Simulation summary

dissociation of adsorbed SiI<sub>3</sub>CH<sub>3</sub> into adsorbed CH<sub>3</sub> and SiI<sub>3</sub> on the Si-terminated Mo<sub>3</sub>Si(110) surface by rev-vdW-DF2 -> C-Si distance in the transition state (breaking bond) 2.27 Å, magnitude of the transition state's imaginary frequency (rigid slab) 161 cm-1, net Bader charge on the adsorbate in the transition state -0.92 e, zero-point correction to the forward barrier -0.04 eV
the gas-phase dissociation ZnCl(OH)⁺ → Zn(OH) + Cl⁺ by ωB97M-V//ωB97X-D3(BJ) (remark: not checked against measurements) -> dissociation energy at 0 K 6.39 eV
bulk solid SnF<sub>4</sub> in I4/mmm, etch reaction SnF4(s) + CH4(g) → SnF3(CH3)(g) + HF(g) by ωB97M-V//r2SCAN+rVV10 (remark: only r2SCAN+rVV10 has a lab check's verdict) -> overall reaction energy per atom removed 2.17 eV
gaseous AlMeBr2⁻, doublet, anion of: dibromo(methyl)aluminium by ωB97X-D3(BJ) -> zero-point energy 1.017 eV, lowest harmonic wavenumber 84 cm-1, highest harmonic wavenumber 3110 cm-1